Calculations on GaInN2 in P3m1 (at 0.5 GPa) with vdW-DF2 yield a cell volume per atom of 15.2 A^3/atom.